Calculated properties

| crystal | space group | system | theory | remark | result |
|---|---|---|---|---|---|
| Bi₂Pd₂Sr | P4/nmm | relaxed using the r2SCAN functional | PBEsol | without dispersion, so weakly bound layers or chains may lie too far apart | ballistic conductance per area (across the (001) plane) 0.224 ×10¹⁵ S/m²; ballistic conductance per area (across the (100) plane) 0.450 ×10¹⁵ S/m²; ballistic conductance per area (across the (110) plane) 0.437 ×10¹⁵ S/m²; ballistic conductance per area (across the (101) plane) 0.434 ×10¹⁵ S/m²; ballistic conductance per area (across the (111) plane) 0.428 ×10¹⁵ S/m² |
| IrLu₃ | Pnma | relaxed using the r2SCAN functional, c the shortest axis and b the longest | LAK | - | ballistic conductance per area (across the (111) plane) 0.270 ×10¹⁵ S/m² |
| NiAs-type SnIr | - | relaxed using the r2SCAN functional | LAK | - | ballistic conductance per area (across the (0001) plane) 0.611 ×10¹⁵ S/m²; ballistic conductance per area (across the (10-10) plane) 0.727 ×10¹⁵ S/m²; ballistic conductance per area (across the (11-20) plane) 0.714 ×10¹⁵ S/m²; ballistic conductance per area (across the (10-11) plane) 0.685 ×10¹⁵ S/m² |
| CaSi2 | I41/amd | r2SCAN structure | PBEsol | - | ballistic conductance per area (across the (001) plane) 0.267 ×10¹⁵ S/m²; ballistic conductance per area (across the (100) plane) 0.365 ×10¹⁵ S/m²; ballistic conductance per area (across the (110) plane) 0.399 ×10¹⁵ S/m²; ballistic conductance per area (across the (101) plane) 0.359 ×10¹⁵ S/m²; ballistic conductance per area (across the (111) plane) 0.397 ×10¹⁵ S/m² |
| CdRh₂La₂ | P4/mbm | relaxed using the r2SCAN functional | r²SCAN | - | ballistic conductance per area (across the (001) plane) 0.371 ×10¹⁵ S/m²; ballistic conductance per area (across the (100) plane) 0.289 ×10¹⁵ S/m²; ballistic conductance per area (across the (110) plane) 0.274 ×10¹⁵ S/m²; ballistic conductance per area (across the (101) plane) 0.355 ×10¹⁵ S/m²; ballistic conductance per area (across the (111) plane) 0.344 ×10¹⁵ S/m² |
| RhB (rhodium monoboride) | P6₃/mmc | relaxed using the r2SCAN functional | r2SCAN with spin–orbit coupling | - | ballistic conductance per area (across the (0001) plane) 0.483 ×10¹⁵ S/m²; ballistic conductance per area (across the (10-10) plane) 0.348 ×10¹⁵ S/m²; ballistic conductance per area (across the (11-20) plane) 0.355 ×10¹⁵ S/m²; ballistic conductance per area (across the (10-11) plane) 0.417 ×10¹⁵ S/m² |
| MgZn2-type Os₂Lu | - | relaxed using the r2SCAN functional | HSE06 | - | ballistic conductance per area (across the (0001) plane) 0.863 ×10¹⁵ S/m²; ballistic conductance per area (across the (10-10) plane) 0.483 ×10¹⁵ S/m²; ballistic conductance per area (across the (11-20) plane) 0.495 ×10¹⁵ S/m²; ballistic conductance per area (across the (10-11) plane) 0.631 ×10¹⁵ S/m² |
| Al₃Ni₂La | Cmcm | r2SCAN-relaxed structure, c < b < a | PBEsol | - | ballistic conductance per area (across the (111) plane) 0.382 ×10¹⁵ S/m² |
| RuSb | Pnma | - | PBEsol | not checked against measurements | ballistic conductance per area (across the (111) plane) 0.700 ×10¹⁵ S/m²; ballistic conductance per area (mean over all planes) 0.636 ×10¹⁵ S/m² |
| ZrSb | P2₁3 | relaxed using the r2SCAN functional | LAK | - | ballistic conductance per area (across the (001) plane) 0.399 ×10¹⁵ S/m²; ballistic conductance per area (across the (110) plane) 0.388 ×10¹⁵ S/m²; ballistic conductance per area (across the (111) plane) 0.400 ×10¹⁵ S/m² |
| Mo (molybdenum) | - | relaxed using the r2SCAN functional | r²SCAN | - | ballistic conductance per area (across the (001) plane) 1.24 ×10¹⁵ S/m²; ballistic conductance per area (across the (110) plane) 1.16 ×10¹⁵ S/m²; ballistic conductance per area (across the (111) plane) 1.21 ×10¹⁵ S/m² |
| Pd5SnP | P4/mmm | r2SCAN structure | LAK | - | ballistic conductance per area (across the (001) plane) 0.539 ×10¹⁵ S/m²; ballistic conductance per area (across the (100) plane) 0.521 ×10¹⁵ S/m²; ballistic conductance per area (across the (110) plane) 0.578 ×10¹⁵ S/m²; ballistic conductance per area (across the (101) plane) 0.545 ×10¹⁵ S/m²; ballistic conductance per area (across the (111) plane) 0.561 ×10¹⁵ S/m² |
| CoReB | Pnma | r²SCAN geometry, b < a < c setting | PBEsol | - | ballistic conductance per area (across the (111) plane) 0.662 ×10¹⁵ S/m² |
| TaPd2 | Immm | r2SCAN structure, axes a < b < c | PBEsol | - | ballistic conductance per area (across the (001) plane) 0.493 ×10¹⁵ S/m²; ballistic conductance per area (across the (100) plane) 0.943 ×10¹⁵ S/m²; ballistic conductance per area (across the (010) plane) 0.901 ×10¹⁵ S/m²; ballistic conductance per area (across the (110) plane) 0.923 ×10¹⁵ S/m²; ballistic conductance per area (across the (101) plane) 0.925 ×10¹⁵ S/m²; ballistic conductance per area (across the (011) plane) 0.844 ×10¹⁵ S/m² |
| RuMo₂B₂ | Pnnm | relaxed using the r2SCAN functional, c the shortest axis and b the longest | HSE06 | - | ballistic conductance per area (across the (001) plane) 0.776 ×10¹⁵ S/m²; ballistic conductance per area (across the (100) plane) 0.432 ×10¹⁵ S/m²; ballistic conductance per area (across the (010) plane) 0.621 ×10¹⁵ S/m²; ballistic conductance per area (across the (110) plane) 0.526 ×10¹⁵ S/m²; ballistic conductance per area (across the (101) plane) 0.723 ×10¹⁵ S/m²; ballistic conductance per area (across the (011) plane) 0.756 ×10¹⁵ S/m² |
| YAlSi | Cmcm | r2SCAN structure, axes a < c < b | LAK | - | ballistic conductance per area (across the (111) plane) 0.437 ×10¹⁵ S/m² |
| NiLuSi₂ | Cmcm | r²SCAN geometry, a < c < b setting | r²SCAN | - | ballistic conductance per area (across the (111) plane) 0.559 ×10¹⁵ S/m² |
| Ru (ruthenium) | - | - | r2SCAN with spin–orbit coupling | not checked against measurements | ballistic conductance per area (across the (0001) plane) 1.66 ×10¹⁵ S/m²; ballistic conductance per area (across the (10-10) plane) 1.41 ×10¹⁵ S/m²; ballistic conductance per area (across the (11-20) plane) 1.46 ×10¹⁵ S/m²; ballistic conductance per area (across the (10-11) plane) 1.61 ×10¹⁵ S/m²; ballistic conductance per area (mean over all planes) 1.61 ×10¹⁵ S/m² |
| Pd3Ga7 | Im-3m | r2SCAN structure | r2SCAN with spin–orbit coupling | - | ballistic conductance per area (across the (001) plane) 0.447 ×10¹⁵ S/m²; ballistic conductance per area (across the (110) plane) 0.413 ×10¹⁵ S/m²; ballistic conductance per area (across the (111) plane) 0.424 ×10¹⁵ S/m² |
| BeAu₂ | I4/mmm | - | r²SCAN | not checked against measurements | ballistic conductance per area (across the (001) plane) 0.847 ×10¹⁵ S/m²; ballistic conductance per area (across the (100) plane) 0.870 ×10¹⁵ S/m²; ballistic conductance per area (across the (110) plane) 0.842 ×10¹⁵ S/m²; ballistic conductance per area (across the (101) plane) 0.860 ×10¹⁵ S/m²; ballistic conductance per area (across the (111) plane) 0.859 ×10¹⁵ S/m²; ballistic conductance per area (mean over all planes) 0.865 ×10¹⁵ S/m² |
| α-YAl₃ | - | relaxed using the r2SCAN functional | HSE06 | - | ballistic conductance per area (across the (0001) plane) 0.572 ×10¹⁵ S/m²; ballistic conductance per area (across the (10-10) plane) 0.311 ×10¹⁵ S/m²; ballistic conductance per area (across the (11-20) plane) 0.319 ×10¹⁵ S/m²; ballistic conductance per area (across the (10-11) plane) 0.490 ×10¹⁵ S/m² |
| HfP₂ (hafnium diphosphide) | Pnma | r²SCAN geometry, b < a < c setting | r²SCAN | - | ballistic conductance per area (across the (111) plane) 0.130 ×10¹⁵ S/m² |
| Cu2HfIn | Fm-3m | - | LAK | not checked against measurements | ballistic conductance per area (across the (001) plane) 0.552 ×10¹⁵ S/m²; ballistic conductance per area (across the (110) plane) 0.588 ×10¹⁵ S/m²; ballistic conductance per area (across the (111) plane) 0.629 ×10¹⁵ S/m²; ballistic conductance per area (mean over all planes) 0.593 ×10¹⁵ S/m² |
| La3Pd4Si4 | Immm | r2SCAN structure, axes a < b < c | LAK | - | ballistic conductance per area (across the (001) plane) 0.269 ×10¹⁵ S/m²; ballistic conductance per area (across the (100) plane) 0.479 ×10¹⁵ S/m²; ballistic conductance per area (across the (010) plane) 0.453 ×10¹⁵ S/m²; ballistic conductance per area (across the (110) plane) 0.464 ×10¹⁵ S/m²; ballistic conductance per area (across the (101) plane) 0.477 ×10¹⁵ S/m²; ballistic conductance per area (across the (011) plane) 0.451 ×10¹⁵ S/m² |
| CdPdLa | P6̄2m | relaxed using the r2SCAN functional | r²SCAN | - | ballistic conductance per area (across the (0001) plane) 0.511 ×10¹⁵ S/m²; ballistic conductance per area (across the (10-10) plane) 0.338 ×10¹⁵ S/m²; ballistic conductance per area (across the (11-20) plane) 0.340 ×10¹⁵ S/m²; ballistic conductance per area (across the (10-11) plane) 0.493 ×10¹⁵ S/m² |
| Heusler AlVNi₂ | - | relaxed using the r2SCAN functional | PBEsol | the lattice has imaginary phonons at 295 K in one or more functionals | ballistic conductance per area (across the (001) plane) 0.700 ×10¹⁵ S/m²; ballistic conductance per area (across the (110) plane) 0.729 ×10¹⁵ S/m²; ballistic conductance per area (across the (111) plane) 0.750 ×10¹⁵ S/m² |
| Y2Au2Sn | P42/mnm | r2SCAN structure | r2SCAN with spin–orbit coupling | - | ballistic conductance per area (across the (001) plane) 0.322 ×10¹⁵ S/m²; ballistic conductance per area (across the (100) plane) 0.181 ×10¹⁵ S/m²; ballistic conductance per area (across the (110) plane) 0.183 ×10¹⁵ S/m²; ballistic conductance per area (across the (101) plane) 0.284 ×10¹⁵ S/m²; ballistic conductance per area (across the (111) plane) 0.266 ×10¹⁵ S/m² |
| weberite-type Ag₂Te₂O₇ | - | r²SCAN geometry, a < c < b setting | PBEsol | it has a gap, or nearly one, in some functional, so may be no metal | ballistic conductance per area (across the (001) plane) 0.0476 ×10¹⁵ S/m²; ballistic conductance per area (across the (100) plane) 0.0558 ×10¹⁵ S/m²; ballistic conductance per area (across the (010) plane) 0.0685 ×10¹⁵ S/m²; ballistic conductance per area (across the (110) plane) 0.0573 ×10¹⁵ S/m²; ballistic conductance per area (across the (101) plane) 0.0543 ×10¹⁵ S/m²; ballistic conductance per area (across the (011) plane) 0.0564 ×10¹⁵ S/m² |
| shandite-type Tl₂Rh₃S₂ | - | relaxed using the r2SCAN functional | PBEsol | - | ballistic conductance per area (across the (0001) plane) 0.417 ×10¹⁵ S/m²; ballistic conductance per area (across the (10-10) plane) 0.370 ×10¹⁵ S/m²; ballistic conductance per area (across the (11-20) plane) 0.367 ×10¹⁵ S/m²; ballistic conductance per area (across the (10-11) plane) 0.390 ×10¹⁵ S/m² |
| Zn₅La | P6/mmm | relaxed using the r2SCAN functional | HSE06 | - | ballistic conductance per area (across the (0001) plane) 0.467 ×10¹⁵ S/m²; ballistic conductance per area (across the (10-10) plane) 0.365 ×10¹⁵ S/m²; ballistic conductance per area (across the (11-20) plane) 0.375 ×10¹⁵ S/m²; ballistic conductance per area (across the (10-11) plane) 0.460 ×10¹⁵ S/m² |
| Ga₄Pt₁₃Y₆ | Im3̄m | relaxed using the r2SCAN functional | r2SCAN with spin–orbit coupling | - | ballistic conductance per area (across the (001) plane) 0.203 ×10¹⁵ S/m²; ballistic conductance per area (across the (110) plane) 0.213 ×10¹⁵ S/m²; ballistic conductance per area (across the (111) plane) 0.219 ×10¹⁵ S/m² |
| PbAl₅Ba₅ | P6̄m2 | relaxed using the r2SCAN functional | r2SCAN with spin–orbit coupling | - | ballistic conductance per area (across the (0001) plane) 0.132 ×10¹⁵ S/m²; ballistic conductance per area (across the (10-10) plane) 0.150 ×10¹⁵ S/m²; ballistic conductance per area (across the (11-20) plane) 0.157 ×10¹⁵ S/m²; ballistic conductance per area (across the (10-11) plane) 0.162 ×10¹⁵ S/m² |